According to HSE06+SOC, Cd5TeSe4 (P3m1) has an intrinsic Seebeck coefficient at 300 K of -506 μV/K, an intrinsic Seebeck coefficient at 600 K of -292 μV/K and an intrinsic Seebeck coefficient at 900 K of -216 μV/K.
At the HSE06+SOC level, positive charge carriers (holes) in BaMg<sub>2</sub>Sb<sub>2</sub> (No. 164) shows a thermopower S with 1e+18 carriers/cm³ at 300 K of 415 μV/K, a thermopower S with 1e+19 carriers/cm³ at 300 K of 232 μV/K, a thermopower S with 1e+20 carriers/cm³ at 300 K of 88 μV/K and a thermopower S with 1e+21 carriers/cm³ at 300 K of 28 μV/K.